amorphous silicon-selenium (39 at.% Si and 61 at.% Se) was studied in r2SCAN with HSE06's shift (remark: a learned potential made the glass), where its n at 1550 nm equals 2.174.
amorphous germanium-silicon-selenium (7 at.% Ge, 10 at.% Si and 83 at.% Se) was studied in r2SCAN with HSE06's shift (remark: a learned potential made the glass), where its n at 1550 nm equals 2.376.
Within r2SCAN with HSE06's shift, amorphous germanium-silicon-selenium-sulfur (19 at.% Ge, 22 at.% Si, 45 at.% Se and 14 at.% S) (remark: a learned potential made the glass) is found to have a n at 1550 nm of 2.449.
Within r2SCAN with HSE06's shift, amorphous germanium-tellurium-selenium (9 at.% Ge, 80 at.% Te and 11 at.% Se) (remark: a learned potential made the glass) is found to have a n at 1550 nm of 4.396.
Within r2SCAN with HSE06's shift, amorphous Sb25Ge19In11Se45 (remark: a learned potential made the glass) is found to have a n at 1550 nm of 4.041.
Within r2SCAN with HSE06's shift, amorphous germanium-selenium (16 at.% Ge and 84 at.% Se) (remark: a learned potential made the glass) is found to have a n at 1550 nm of 2.533.
amorphous germanium-tellurium-selenium (23 at.% Ge, 9 at.% Te and 68 at.% Se) was studied in r2SCAN with HSE06's shift (remark: a learned potential made the glass), where its n at 1550 nm equals 2.557.
amorphous germanium-antimony-tellurium-sulfur (18 at.% Ge, 29 at.% Sb, 22 at.% Te and 31 at.% S) was studied in r2SCAN with HSE06's shift (remark: a learned potential made the glass), where its n at 1550 nm equals 3.911.
amorphous Ge44Sb25Se31 was studied in r2SCAN with HSE06's shift (remark: a learned potential made the glass), where its n at 1550 nm equals 4.475.
Within r2SCAN with HSE06's shift, amorphous germanium-tellurium-selenium (8 at.% Ge, 32 at.% Te and 60 at.% Se) (remark: a learned potential made the glass) is found to have a n at 1550 nm of 3.473.
amorphous germanium-arsenic-selenium-sulfur (18 at.% Ge, 29 at.% As, 35 at.% Se and 18 at.% S) was studied in r2SCAN with HSE06's shift (remark: a learned potential made the glass), where its n at 1550 nm equals 2.680.
Within r2SCAN with HSE06's shift, amorphous gallium-germanium-tellurium-selenium (19 at.% Ga, 25 at.% Ge, 10 at.% Te and 46 at.% Se) (remark: a learned potential made the glass) is found to have a n at 1550 nm of 3.081.
Within r2SCAN with HSE06's shift, amorphous Ge31Ga24Sb10Te35 (remark: a learned potential made the glass) is found to have a n at 1550 nm of 4.370.
Within r2SCAN with HSE06's shift, amorphous germanium-arsenic-selenium (46 at.% Ge, 18 at.% As and 36 at.% Se) (remark: a learned potential made the glass) is found to have a n at 1550 nm of 3.837.
Within r2SCAN with HSE06's shift, amorphous Sb25Ga16Te53Se6 (remark: a learned potential made the glass) is found to have a n at 1550 nm of 4.189.
amorphous silicon-antimony-tellurium-selenium (27 at.% Si, 28 at.% Sb, 10 at.% Te and 35 at.% Se) was studied in r2SCAN with HSE06's shift (remark: a learned potential made the glass), where its n at 1550 nm equals 3.633.
amorphous antimony-tellurium-selenium (31 at.% Sb, 45 at.% Te and 24 at.% Se) was studied in r2SCAN with HSE06's shift (remark: a learned potential made the glass), where its n at 1550 nm equals 4.451.
amorphous Ge42As17Sb10Te31 was studied in r2SCAN with HSE06's shift (remark: a learned potential made the glass), where its n at 1550 nm equals 5.020.
amorphous indium-antimony-tellurium (19 at.% In, 8 at.% Sb and 73 at.% Te) was studied in r2SCAN with HSE06's shift (remark: a learned potential made the glass), where its n at 1550 nm equals 4.564.
amorphous Ge30Se36Te34 was studied in r2SCAN with HSE06's shift (remark: a learned potential made the glass), where its n at 1550 nm equals 3.214.
amorphous arsenic-tellurium-selenium (45 at.% As, 32 at.% Te and 23 at.% Se) was studied in r2SCAN with HSE06's shift (remark: a learned potential made the glass), where its n at 1550 nm equals 3.672.
amorphous arsenic-antimony-tellurium (18 at.% As, 29 at.% Sb and 53 at.% Te) was studied in r2SCAN with HSE06's shift (remark: a learned potential made the glass), where its n at 1550 nm equals 5.105.
amorphous germanium-sulfur (47 at.% Ge and 53 at.% S) was studied in r2SCAN with HSE06's shift (remark: a learned potential made the glass), where its n at 1550 nm equals 2.939.
amorphous Ge35Te65 was studied in r2SCAN with HSE06's shift (remark: a learned potential made the glass), where its n at 1550 nm equals 4.649.
amorphous germanium-arsenic-antimony-tellurium (11 at.% Ge, 13 at.% As, 5 at.% Sb and 71 at.% Te) was studied in r2SCAN with HSE06's shift (remark: a learned potential made the glass), where its n at 1550 nm equals 4.632.
amorphous germanium-silicon-tellurium (27 at.% Ge, 37 at.% Si and 36 at.% Te) was studied in r2SCAN with HSE06's shift (remark: a learned potential made the glass), where its n at 1550 nm equals 4.092.
amorphous As30Sb20Te50 was studied in r2SCAN with HSE06's shift (remark: a learned potential made the glass), where its n at 1550 nm equals 4.848.
Within r2SCAN with HSE06's shift, amorphous Ge24Se29Te27S20 (remark: a learned potential made the glass) is found to have a n at 1550 nm of 2.792.
Within r2SCAN with HSE06's shift, amorphous germanium-tellurium-selenium (15 at.% Ge, 10 at.% Te and 75 at.% Se) (remark: a learned potential made the glass) is found to have a n at 1550 nm of 2.725.
Within r2SCAN with HSE06's shift, amorphous Ge34Sb23Te22Se21 (remark: a learned potential made the glass) is found to have a n at 1550 nm of 4.619.
Within r2SCAN with HSE06's shift, amorphous germanium-antimony-tellurium (19 at.% Ge, 22 at.% Sb and 59 at.% Te) (remark: a learned potential made the glass) is found to have a n at 1550 nm of 5.019.
Within r2SCAN with HSE06's shift, amorphous Sb29Ge20Te44Se7 (remark: a learned potential made the glass) is found to have a n at 1550 nm of 5.160.